DFT results

Task: estimate the r2SCAN result for La2NiGeP in P63/mmc, hexagonal (remark: the magnetic order is undecided).
Answer: net moment 0.07 μB per atom

Q: What does r2SCAN give for LiCuAl5 in P4/mmm?
A: The net moment is 0.00 μB per atom.